First-principles data

HSE06 predicts that V$_{\mathrm{N}}$ in Ca$_{2}$ZnN$_{2}$ (calcium zinc nitride) (I4/mmm) (remark: further charges may be stable) has an ε(0/+) − E$_{v}$ of 1.56 eV and an E$_{c}$ − ε(0/+) of 0.08 eV. DD-RSH-CAM predicts that Co$_{\mathrm{Cu}}$ in Cu$_{3}$Ga$_{3}$Te$_{4}$Se$_{2}$ (C2) (site 4c at 0.13 0.51 0.38) has an ε(0/+) − E$_{v}$ of 1.56 eV and an E$_{c}$ − ε(0/+) of 0.11 eV. PBE0 gives the Ca$_{\mathrm{Y}}$–Ca$_{\mathrm{Y}}$ complex in cubic Y$_{2}$O$_{3}$ (remark: the host may rearrange around Ca_Y–Ca_Y(+1)) an ε(0/+) − E$_{v}$ of 0.77 eV. r²SCAN+rVV10 with HSE06 band edges predicts that Te$_{\mathrm{As}}$ in Ge$_{2}$SiAs$_{3}$ (C2/m) (site 4i at 0.34 0 0.95) (remark: further charges may be stable) has an ε(-/+) − E$_{v}$ of 1.06 eV and an E$_{c}$ − ε(-/+) of 0.04 eV. HSE06 gives Hf$_{\mathrm{La}}$ in La$_{3}$AgO$_{6}$ (lanthanum silver oxide) (P2/m) (site 2n at 0.39 0.5 0.23) (remark: further charges may be stable) an ε(0/+) − E$_{v}$ of 1.62 eV and an E$_{c}$ − ε(0/+) of 0.84 eV. r²SCAN with HSE06 band edges predicts that Al$_{\mathrm{Si}}$ in wadeite (K$_{2}$ZrSi$_{3}$O$_{9}$) (remark: further charges may be stable) has an ε(-/0) − E$_{v}$ of 1.89 eV and an E$_{c}$ − ε(-/0) of 4.79 eV. r²SCAN+rVV10 with HSE06 band edges gives F$_{\mathrm{S}}$ in ordered W$_{0.5}$Mo$_{0.5}$S$_{2}$ (Cmm2) (site 4e at 0 0.12 0.33) an ε(0/+) − E$_{v}$ of 0.71 eV, an E$_{c}$ − ε(0/+) of 0.82 eV, an ε(-/0) − E$_{v}$ of 1.34 eV and an E$_{c}$ − ε(-/0) of 0.19 eV. HSE06 predicts that Mg$_{\mathrm{Al}}$ in ordered CuAlTe$_{1.5}$S$_{0.5}$ (C2) has an ε(-/0) − E$_{v}$ of 0.06 eV and an E$_{c}$ − ε(-/0) of 2.00 eV. r²SCAN+rVV10 with HSE06 band edges predicts that Mg$_{\mathrm{W}}$ in 2H-WS$_{2}$ (P6$_{3}$/mmc) (remark: further charges may be stable) has an ε(-/0) − E$_{v}$ of 0.32 eV, an E$_{c}$ − ε(-/0) of 1.26 eV, an ε(2-/-) − E$_{v}$ of 0.93 eV and an E$_{c}$ − ε(2-/-) of 0.64 eV. HSE06 gives V$_{\mathrm{Mg}}$ in Mg$_{3}$BiN (magnesium bismuth nitride) (Pm$\bar{3}$m) an ε(-/0) − E$_{v}$ of 0.00 eV, an E$_{c}$ − ε(-/0) of 1.26 eV, an ε(2-/-) − E$_{v}$ of 0.03 eV and an E$_{c}$ − ε(2-/-) of 1.23 eV. HSE06 predicts that O on F's site in matlockite-type SrClF (P4/nmm) has an ε(+/2+) − E$_{v}$ of 0.19 eV, an E$_{c}$ − ε(+/2+) of 7.17 eV, an ε(0/+) − E$_{v}$ of 2.15 eV, an E$_{c}$ − ε(0/+) of 5.22 eV, an ε(-/0) − E$_{v}$ of 2.58 eV and an E$_{c}$ − ε(-/0) of 4.78 eV. HSE06 gives Ga$_{\mathrm{Zr}}$ in monoclinic ZrO$_{2}$ (remark: further charges may be stable) an ε(-/+) − E$_{v}$ of 1.18 eV and an E$_{c}$ − ε(-/+) of 4.08 eV. r²SCAN with HSE06 band edges predicts that V$_{\mathrm{O}}$ in M-LiTa$_{3}$O$_{8}$ (site 8f at 0.15 0.05 0.06) (remark: further charges may be stable) has an ε(+/2+) − E$_{v}$ of 3.83 eV, an E$_{c}$ − ε(+/2+) of 1.11 eV, an ε(0/+) − E$_{v}$ of 3.96 eV and an E$_{c}$ − ε(0/+) of 0.98 eV. DD-RSH-CAM predicts that Li on Zn's site in spinel ZnGa2O4 (Fd-3m) has an ε(0/+) − E$_{v}$ of 1.51 eV, an E$_{c}$ − ε(0/+) of 4.34 eV, an ε(-/0) − E$_{v}$ of 1.79 eV and an E$_{c}$ − ε(-/0) of 4.05 eV. r²SCAN with HSE06 band edges predicts that Se$_{\mathrm{i}}$ in ordered Cd$_{0.125}$Zn$_{0.875}$Se (F$\bar{4}$3m) has an ε(0/+) − E$_{v}$ of 0.41 eV and an E$_{c}$ − ε(0/+) of 1.81 eV. r²SCAN with HSE06 band edges gives V$_{\mathrm{La}}$ in SrLa$_{2}$S$_{2}$F$_{4}$ (I4/mmm) an ε(+/3+) − E$_{v}$ of 0.54 eV, an E$_{c}$ − ε(+/3+) of 2.21 eV, an ε(-/+) − E$_{v}$ of 1.21 eV, an E$_{c}$ − ε(-/+) of 1.54 eV, an ε(3-/-) − E$_{v}$ of 1.44 eV and an E$_{c}$ − ε(3-/-) of 1.31 eV. r²SCAN with HSE06 band edges predicts that Hg vacancy in MgHgSi2P4 (I-4) (remark: further charges may be stable) has an ε(2+/4+) − E$_{v}$ of 0.25 eV, an E$_{c}$ − ε(2+/4+) of 1.95 eV, an ε(0/2+) − E$_{v}$ of 0.39 eV, an E$_{c}$ − ε(0/2+) of 1.81 eV, an ε(2-/-) − E$_{v}$ of 0.73 eV and an E$_{c}$ − ε(2-/-) of 1.47 eV. r2SCAN gives the Ti$_{\mathrm{Hf}}$–Ga$_{\mathrm{Hf}}$ complex in ordered Hf$_{0.5}$Zr$_{0.5}$O$_{2}$ (Pc) (an ordered alloy) (remark: the host may rearrange around Ga_Hf–Ti_Hf(+1)) an ε(0/+) − E$_{v}$ of -0.06 eV. r²SCAN+rVV10 with HSE06 band edges gives Te$_{\mathrm{Al}}$ in Al$_{2}$TeSe$_{2}$ (I4$_{1}$md) (remark: further charges may be stable) an ε(-/0) − E$_{v}$ of 1.36 eV, an E$_{c}$ − ε(-/0) of 1.93 eV, an ε(3-/-) − E$_{v}$ of 2.01 eV and an E$_{c}$ − ε(3-/-) of 1.27 eV. HSE06 gives Li on Sc's site in Cs2LiScCl6 (R-3m) (site 3a at 0 0 0) (remark: further charges may be stable) an ε(2-/0) − E$_{v}$ of 1.63 eV and an E$_{c}$ − ε(2-/0) of 3.79 eV. r²SCAN+rVV10 with HSE06 band edges predicts that V$_{\mathrm{Ge}}$ in cubic perovskite CsGeBr$_{3}$ (remark: By its imaginary polar vibration the perfect crystal would distort at 0 K, and these numbers are for the undistorted form; Its formation energy is below zero at every Fermi level, so either the crystal takes up this defect in bulk, or a competing phase that would limit it isn't listed) has an ε(-/0) − E$_{v}$ of 0.00 eV, an E$_{c}$ − ε(-/0) of 0.87 eV, an ε(2-/-) − E$_{v}$ of 0.00 eV and an E$_{c}$ − ε(2-/-) of 0.87 eV. r2SCAN predicts that the V$_{\mathrm{Hf}}$–Si$_{\mathrm{Hf}}$ complex in HfSiO$_{4}$ (I4$_{1}$/amd) (remark: Si_Hf–v_Hf(-4) may not be converged) has an ε(4-/2-) − E$_{v}$ of 1.01 eV. HSE06 gives F on O's site in BiTeO4 (C2) (site 4c at 0.1 0.3 0.36) an ε(-/+) − E$_{v}$ of 2.42 eV and an E$_{c}$ − ε(-/+) of 1.33 eV. HSE06 gives C on As's site in ZnInGeAs3 (Cm) (site 2a at 0.51 0 0.23) an ε(-/0) − E$_{v}$ of 0.04 eV and an E$_{c}$ − ε(-/0) of 0.26 eV.